DFT results

Formula; Case; Method; Remark; Emission width at 0 K (electron capture at charge 0) [eV]
baddeleyite-type hafnium dioxide; carbon substituting for oxygen neighboring a hydrogen interstitial defect, on the O site with 4 Hf neighbours at a mean 2.20 Å, net spin 1 μB at charge 0 and 0 μB at charge -1, in a metastable form at charge 0; HISS; "one charge is never the lowest (negative U); such values missed their lab check"; 0.54